Simulation summary

Experimentally, Zr2Al (phase not stated) has a density of 5.654 g/cm³ (X-ray density). DFT-r2SCAN gives Zr2Al in P-6m2 a density of 5.37 g/cm³, a cohesive energy of 5.04 eV/atom and a states at Fermi level of 0.685 per eV per atom.
G0W0 with the Wannier-Mott model (from r²SCAN) predicts that La3Cu3Sb4 in I-43d (remark: with the Wannier-Mott model standing in for that equation) has a calculated optical gap by G0W0 and the Bethe-Salpeter equation of 0.60 eV.
DFT-r2SCAN gives pyroxene-type FeGeO3 a largest atomic moment of 3.48 μB, a magnetisation of 0.00 T and a lead of parallel spins over the best other order of -4 meV per magnetic atom.
DFT-PBE predicts that Ag2PrO4 in I41/a (remark: 4f moments left out) has a largest atomic moment of 0.14 μB, a magnetisation of 0.08 T, a size of the spin polarisation at Fermi level of 19 % and a lead of parallel spins over the best other order of 5 meV per magnetic atom.
DFT-r2SCAN predicts that NaVH4 in P4/nmm has an energy of formation of -0.15 eV/atom.
DFT-r2SCAN predicts that Ta3B8 in C2/m has a density of 9.93 g/cm³, a cohesive energy of 7.29 eV/atom and a states at Fermi level of 0.17 per eV per atom.
DFT-PBE gives Ti2MnAl in F-43m an energy of formation of -0.23 eV/atom.
DFT-r2SCAN predicts that WRe2B in Cmcm has a shear modulus of 192.5 GPa and a Young's modulus of 494 GPa.
DFT-r2SCAN predicts that SrPa2O6 in I4/mmm has an electronic permittivity by r2SCAN of 5.03.
r²SCAN+rVV10 predicts that Cs2HgGePo4 in I-42m has a bulk modulus of 18 GPa.
DFT-r2SCAN predicts that NaSrNi2O6 in P-6m2 has a volume of 11.7 Å³/atom.
DFT-r2SCAN predicts that Y3Bi4O8Cl5 in P4mm has a net moment of 0.00 μB/atom.